Compound & Symmetry & System & Functional & Remark & Result & measured \\
\hline
BiSbSTe2 & R3m, #160 & free-standing 2D crystal, 2 layers & PBE+D3 & - & theoretical band gap 0.6 eV & - \\
ZnO & - & - & DFT-PBE & - & theoretical band gap 0.7 eV & band gap 3.3 eV (298 K) \\
NiFe(10-10) & R-3m, #166 & 5.0 Å film & DFT (LDA) & - & density of states within about 0.2 eV of the Fermi energy 1.110 states/eV per atom; spin polarisation in the vicinity of the Fermi level -67.94 %; maximum atom-resolved spin moment 2.980 μ_B & - \\
Na2LiNi3O6(001) & P-1, #2 & 18.6 Å film & DFT-PBEsol & - & net spin moment 0.2 μ_B/atom & - \\
CrSb2 & Pnnm & Se substituting for Sb, 1 in 16 & DFT-PBE & not the ground state & lattice constant a 5.853 Å; lattice parameter b 6.827 Å; unit-cell edge length c 3.525 Å; average distance from the dopant site to its 4 nearest neighbors 2.610 Å; ΔV_atom/V_atom -1.002 % & - \\
TaNbAsP(010) & Imm2, #44 & 5.1 Å film & DFT-PBEsol & - & density of states within about 0.2 eV of the Fermi energy 0.960 states/eV per atom & - \\
MgCu2ZrC2 & P4/mmm, #123 & - & DFT (LDA) & - & density of states within about 0.4 eV of the Fermi energy 0.484 states/eV per atom & - \\
Si2CGe & P3m1, #156 & neutral C-site vacancy, 36-atom cell & DFT-PBEsol & - & density of states within about 0.4 eV of the Fermi energy 0.197 states/eV per atom & - \\
TaNbAs2 & Imm2 & Ti substituting for Ta, under +0.5% of biaxial strain in the (001) plane ({001} on the underlying tetragonal axes), 20% Ti & DFT-PBEsol & - & lattice constant a 3.442 Å; lattice parameter b 3.460 Å; unit-cell edge length c 11.53 Å; average distance from the dopant site to its 6 nearest neighbors 2.586 Å; ΔV_atom/V_atom -0.145 % & - \\
quartz-type GaAsO4 & - & - & hybrid DFT (HSE06) & - & theoretical band gap 5.4 eV & - \\
TiPdSi2 & Pmc21 & (010) surface, 4.8 Å film & DFT (LDA) & - & theoretical lowest direct bandgap 0.193 eV & - \\
PtSeTe & P3m1, #156 & neutral Te-site vacancy, 27-atom cell, from the pure elements & DFT-PBE & - & E_f 1.6 eV & - \\
WPdGe & P-62m, #189 & - & DFT-PBEsol & - & density of states within about 0.4 eV of the Fermi energy 0.670 states/eV per atom & - \\
ZrSiN2O & Cc, #9 & - & hybrid DFT (HSE06) & - & theoretical band gap 4.6 eV & - \\
Fe2STe & P21/m, #11 & - & WC & doubtful & density of states within about 0.2 eV of the Fermi energy 0.565 states/eV per atom; spin polarisation in the vicinity of the Fermi level 17.13 %; maximum atom-resolved spin moment 1.995 μ_B & - \\
TaNbN2 & P-6m2, #187 & W substitutional on Ta, 1 in 8 & LAK & doubtful: it includes the strain energy of another functional's geometry & energy of substitution 1.9 eV & - \\
La2YScO6 & Pm, #6 & - & DFT-PBE & - & me* 0.66 mₑ & - \\
Si7C & P-43m & - & DFT-PBEsol & - & mass density 2.519 g/cc; average nearest-neighbor distance 2.122 Å; lattice constant a 5.162 Å; mean interatomic distance between carbon and its 4 nearest neighbouring atoms 2.001 Å; mean interatomic distance between silicon and its 4 nearest neighbouring atoms 2.278 Å & - \\
Nb2SC MAX phase & P63/mmc, #194 & neutral Nb-site vacancy, 32-atom cell, from the pure elements & MACE-MPA-0 (machine-learned potential) & - & E_f 2.5 eV & - \\
Pt2SSe3 & Pm, #6 & In substitutional on Pt (next to 2 S and 4 Se), 12.5% In & PBE+D3(BJ) & - & lattice constant a 4.904 Å; lattice parameter b 3.753 Å; unit-cell edge length c 6.471 Å; average distance from the dopant site to its 6 nearest neighbors 2.671 Å; ΔV_atom/V_atom 3.450 % & - \\
LiAgF2(10-10) & R-3m, #166 & 5.1 Å film & revPBE+D3(BJ) & doubtful: it includes the strain energy of another functional's geometry & surface energy γ 0.8 J/m2 & - \\
Ba3Sr3PbSnO2 & P-4m2 & - & PBE0 & doubtful: it includes the strain energy of another functional's geometry & mixing enthalpy with respect to P4/mmm Sr6PbSnO2 and P4/mmm Ba6PbSnO2 14.54 meV atom⁻¹ & - \\
HfZr4Se10(0001) & R-3m, #166 & 15.0 Å film & DFT-PBE & doubtful: it includes the strain energy of another functional's geometry & surface energy γ 0.5 J/m2 & - \\
InSbTe3 & C2/m & sheet, 2 layers & DFT (LDA) & doubtful & density of states within about 0.2 eV of the Fermi energy 0.150 states/eV per atom & - \\
3R-MoSSe & - & free-standing 2D crystal, 3 layers & PET-OMat-S+D3(BJ) (machine-learned potential) & - & cleavage energy 0.6 J/m2 & - \\
Sr2HfRuO6 & I4/m, #87 & - & WC & - & density of states within about 0.4 eV of the Fermi energy 0.289 states/eV per atom; spin polarisation in the vicinity of the Fermi level -63.00 %; maximum atom-resolved spin moment 1.234 μ_B & - \\
LiPd2Sn & Fm-3m, #225 & Co substitutional on Pd, 1 in 16 & DFT (r2SCAN) & - & density of states within about 0.4 eV of the Fermi energy 0.356 states/eV per atom; spin polarisation in the vicinity of the Fermi level 1.28 %; total spin magnetic moment of the cell 1.955 μ_B; maximum atom-resolved spin moment 1.757 μ_B & - \\
CoFe & Imma & (001) surface, 11.9 Å film & DFT-PBEsol & - & electron work function 5.0 eV & - \\
LaGeSi(100) & I-4m2, #119 & 8.6 Å film & DFT (r2SCAN) & - & electron work function 3.1 eV & - \\
Sn3Si5 & P-43m & - & DFT-PBEsol & - & bulk modulus 68 GPa & - \\
AlGa3Te2Se2 & - & free-standing 2D crystal & DFT (r2SCAN) & doubtful: it includes the strain energy of another functional's geometry & E_form -0.5 eV atom⁻¹ & - \\
ZnInAlO4 & Imma, #74 & - & DFT (r2SCAN) & - & volume per atom 11 Å³ per atom & - \\